cubic CeO2 (+1.5% (111) biaxial strain, out-of-plane dimension fixed) was studied in PET-OMat-S+D3(BJ) (machine-learned potential), where its energy relative to the unstrained structure equals 7.130 meV per atom and its mean in-plane normal stress in the tension-positive convention equals 5.470 GPa.